Simulation summary

Zn5SSe3Te in R3m / PBEsol / formation energy: -0.4 eV/atom